Computed values

[rev-vdW-DF2] atomic B on the Rh(100) surface, 1.7 B atoms/nm², most stable site: vibrational frequency of B in the fixed host (lowest of three modes) = 308 cm⁻¹, vibrational frequency of B in the fixed host (middle of three modes) = 573 cm⁻¹, vibrational frequency of B in the fixed host (highest of three modes) = 574 cm⁻¹
[rev-vdW-DF2] subsurface interstitial B beneath the ferromagnetic Ni(100) surface, B areal density 1.8 nm⁻², energetically preferred site in the top 2.15 Å of the solid (remark: a host atom moved far off its site): vibrational frequency of B in the fixed host (lowest of three modes) = 426 cm⁻¹, vibrational frequency of B in the fixed host (middle of three modes) = 525 cm⁻¹, vibrational frequency of B in the fixed host (highest of three modes) = 641 cm⁻¹
[rev-vdW-DF2] interstitial boron in the subsurface region of stepped Ru(10-15), B areal density 1.0 nm⁻², energetically preferred site in the top 2.15 Å of the solid: vibrational frequency of B in the fixed host (lowest of three modes) = 363 cm⁻¹, vibrational frequency of B in the fixed host (middle of three modes) = 430 cm⁻¹, vibrational frequency of B in the fixed host (highest of three modes) = 681 cm⁻¹
[rev-vdW-DF2] boron interstitial in the subsurface region of tetragonal WSi2(112) (Si-terminated), B areal density 1.2 nm⁻², energetically preferred site in the top 2.15 Å of the solid: vibrational frequency of B in the fixed host (lowest of three modes) = 381 cm⁻¹, vibrational frequency of B in the fixed host (middle of three modes) = 579 cm⁻¹, vibrational frequency of B in the fixed host (highest of three modes) = 620 cm⁻¹